Simulation summary

| Compound | Space group | System | Theory | Remark | Result |
|---|---|---|---|---|---|
| Sc2SeS | R3m | (11-20) surface, 7.3 Å film | mTASK | - | DOS near E_F (about ±0.2 eV) 0.477 states/eV per atom |
| (100)-oriented Y₂La₂Ge₂O surface | I4/mmm, tetragonal | 6.8 Å film | HISS | - | DOS near E_F (about ±0.2 eV) 0.696 states/eV per atom |
| (010)-oriented ordered Hf₀.₅Zr₀.₃₇₅Ti₀.₁₂₅ surface | Pmn2₁, orthorhombic | 12.6 Å film | HSE06 | doubtful | DOS near E_F (about ±0.2 eV) 0.437 states/eV per atom |
| (100)-oriented CuNiRhTa surface | I4̄m2, tetragonal | 5.7 Å film | HSE12s | - | DOS near E_F (about ±0.2 eV) 0.707 states/eV per atom |
| AlZnV₄C₂ | P6̄m2, hexagonal | - | r2SCAN | - | DOS near E_F (about ±0.2 eV) 0.599 states/eV per atom |
| (112̄0)-oriented Nb₂Ta₂Hf surface | R3̄m, rhombohedral | 11.7 Å film | PBEsol | - | DOS near E_F (about ±0.2 eV) 1.437 states/eV per atom |
| (100)-oriented PdLaGe₂Si surface | I4mm, tetragonal | 6.7 Å film | r2SCAN | - | DOS near E_F (about ±0.2 eV) 0.574 states/eV per atom |
| CaTaN2 | R-3m | - | MVS | - | DOS near E_F (about ±0.2 eV) 0.311 states/eV per atom; average Fermi velocity 6.125 10⁵ m/s |
| LaCoBC | P4/nmm | (100) surface, 9.3 Å film | vdW-DF-cx | - | DOS near E_F (about ±0.2 eV) 0.719 states/eV per atom; spin polarization ratio near the Fermi energy -42.05 %; max. atomic spin moment m_s 0.620 μB |
| (100)-oriented Cu₂HfSi₂ surface | I4/mmm, tetragonal | 7.4 Å film | PBEsol | - | DOS near E_F (about ±0.2 eV) 0.517 states/eV per atom |
| (100)-oriented NbNiGe₂ surface | P4/nmm, tetragonal | 11.0 Å film | r2SCAN | - | DOS near E_F (about ±0.2 eV) 0.569 states/eV per atom; spin polarization ratio near the Fermi energy -18.50 %; max. atomic spin moment m_s 0.468 μB |
| (100)-oriented AlGa₂AgLa surface | I4̄m2, tetragonal | 8.5 Å film | r2SCAN | - | DOS near E_F (about ±0.2 eV) 0.441 states/eV per atom |